Computed values

Calculations on Mo₂PtW in P4/mmm, #123 with PW91 yield an atomic volume of 16 A^3/atom.